At the optB88-vdW//rev-vdW-DF2 level, the reaction CH2C(C)C(CH3)CO* → CHC(C)C(CH3)CO* + H* on Ru(10-15) (remark: not checked against measurements) shows a reaction energy (each species adsorbed separately) of 0.16 eV.